First-principles data

[r2SCAN] 4H polytype of SiC (P6₃mc) with bismuth substituted for 2.78% of its carbon atoms (1.3×10²¹ dopants per cm³), neutral impurity under periodic boundary conditions, hexagonal-layer site surrounded by 4 Si, site-symmetry group 3m, cell held at the undoped r2SCAN lattice, without spin-orbit coupling (remark: not checked against measurements; another form is close in energy, and other methods may prefer it; the valence band edge is ill-defined): calculated mean energy of the lowest majority-spin impurity band in the gap (above the valence band edge) = 0.23 eV, calculated bottom of the lowest majority-spin impurity band in the gap (above the valence band edge) = -0.02 eV, calculated top of the lowest majority-spin impurity band in the gap (above the valence band edge) = 0.92 eV, degree of filling of the lowest majority-spin impurity band in the forbidden gap = 100 %, share on Bi of the lowest majority-spin impurity band in the gap = 28 %, share on Bi's neighbors of the lowest majority-spin impurity band in the gap = 14 %